First-principles data

non-crystalline SiO$_{2}$ carrying 4.1 OH per nm² of surface, C atom (in a molecule with no bond to the surface; bonded to 2 H and 2 C; one of 2 alike) of intact adsorbed BuOH, coverage 0.69 per nm² by PBEsol ΔSCF on r2SCAN+rVV10 geometries (remark: its lab check passed, but had no case like this; one small patch, and a learned potential made the glass; the surface is metastable, as it has a lower form) -> core-level C 1s binding energy (from the vacuum level of the adsorbate-free surface, calibrated to one measured line) 289.70 eV
hexagonal SiC in P6$_{3}$mc, single Shockley stacking fault (1SSF) (3,1) on the (0001) plane, 4H polytype, Zhdanov numbers counted towards the Si face, repeated every 50 Å by HSE06 on r2SCAN geometries (remark: a shift away from the gap comes only from the repetition) -> calculated band gap narrowing 0.224 eV, valence band edge relative to the perfect crystal's -0.003 eV, conduction band edge relative to the perfect crystal's -0.228 eV
amorphous InGaZnO$_{4}$ cooled from the melt at 3 K/ps, Ga atom (bonded to 4 O; 3.86 Å from the defect) at an O vacancy (charge 0; the missing O was bonded to 2 In and 1 Zn; nearest metals Zn at 1.6 Å, In at 1.9 Å, In at 1.9 Å, Ga at 3.3 Å and Zn at 3.6 Å) by LAK on r2SCAN geometries (remark: such values missed their lab check; a learned potential made the glass) -> quadrupole coupling C_Q of ⁷¹Ga 11.8 MHz
gaseous Se(OH)2, name: dihydroxoselenium by binary-encounter-Bethe (BEB) theory on Hartree-Fock orbitals with an ωB97M-V threshold (remark: not checked against measurements) -> total electron-impact ionization cross section at 70 eV 7.14 Å², total electron-impact ionization cross section at 100 eV 7.08 Å², total electron-impact ionization cross section at 200 eV 5.80 Å², total electron-impact ionization cross section at 500 eV 3.49 Å², total electron-impact ionization cross section at 1000 eV 2.14 Å²
a-InGaZnO (In:Ga:Zn = 2:3:1), O atom (bonded to 3 In and 1 Zn; 3.11 Å from the defect) at interstitial H (charge +1; as a hydroxyl; nearest metals Ga at 2.6 Å, In at 2.6 Å, Ga at 2.7 Å, In at 2.8 Å and In at 3.0 Å) by r2SCAN (remark: not checked against measurements; a learned potential made the glass; without the cell's charged background, about 0.2 eV higher per unit of positive charge; with the core hole its sign may differ) -> initial-state O 1s binding-energy shift (relative to its element's mean in the defect-free film) -0.17 eV, initial-state O 1s binding-energy shift (relative to the same atom without the defect) 0.14 eV
non-crystalline HfO$_{2}$ with 6.7 surface OH groups per square nanometer, HfCl4 adsorbed on a full inhibitor layer of ethanol (bound by EtOH + OH* → C2H5O* + H2O; 5.9 per nm²), less one molecule per cell,, 1.19 nm² cell by r2SCAN+rVV10 (remark: it binds more strongly between the inhibitors; one patch of a glass that a learned potential made) -> shortest distance from the molecule's Cl to the surface's Hf 3.72 Å, height of the precursor's Hf above the undisturbed layer's top heavy atom -0.6 Å, net Bader charge of the adsorbed molecule 0.00 e
MgO, point defect V$_{\mathrm{Mg}}$, charge +2, spin 2, about D4h symmetry, nucleus: Mg with 6 O at 2.00 to 2.25 Å, 2.25 Å from the atom with the most spin, mean of 4 alike by HSE06 (remark: HSE06, which gave the structure, may spread the hole too far; the isotropic part lacks core polarization) -> isotropic ²⁵Mg hyperfine coupling a 1.45 MHz, axial ²⁵Mg hyperfine coupling b (A∥ = a + 2b) -0.20 MHz
the gas-phase dissociative electron attachment e⁻ + SeH(tBu) → Se(tBu)⁻ + H by r2SCAN-D4//ωB97X-D3(BJ) (remark: not checked against measurements) -> thermochemical threshold energy at 0 K 1.32 eV
calcium and vanadium co-doped zinc blende AlN, 16.7 at.% Ca and 8.33 at.% V on the cation sublattice, stress-free, one quasi-random Al36Ca8V4N48 cell by PBEsol (remark: not checked against measurements) -> lattice constant a 4.516 Å
free-standing (010) slab of monoclinic (P21/c) Hf$_{0.5}$Zr$_{0.5}$O$_{2}$ with 6 cation layers, Hf and Zr in alternate planes, with 4 H2O taken up on each face per 27 Å² cell by r2SCAN+rVV10 (remark: not checked against measurements; some molecules are loosely bound and turn easily; sensitive to the arrangement of H) -> spacing between cation layers 1 and 2 (counted from the face with the higher vacuum level) 2.613 Å, spacing between cation layers 2 and 3 (counted from the face with the higher vacuum level) 2.607 Å, spacing between cation layers 3 and 4 (counted from the face with the higher vacuum level) 2.604 Å, spacing between cation layers 4 and 5 (counted from the face with the higher vacuum level) 2.606 Å, spacing between cation layers 5 and 6 (counted from the face with the higher vacuum level) 2.613 Å
ZnO, Mg$_{\mathrm{Zn}}$–V$_{\mathrm{Zn}}$, charge 0, spin 1, about C1 symmetry, nucleus: O with 3 Zn at 2.00 to 2.01 Å, 3.66 Å from the atom with the most spin by r2SCAN on HSE06 geometries (remark: in a test radical the isotropic part was over 25% off the all-electron value) -> isotropic ¹⁷O hyperfine coupling a -34.2 MHz, axial ¹⁷O hyperfine coupling b (A∥ = a + 2b) -40.7 MHz
one Hf atom on free-standing graphene with a 21.8° tilt boundary of pentagons and heptagons, where it lands by r2SCAN+rVV10 -> Bader charge of Hf 1.40 e, shortest Hf-C distance 2.28 Å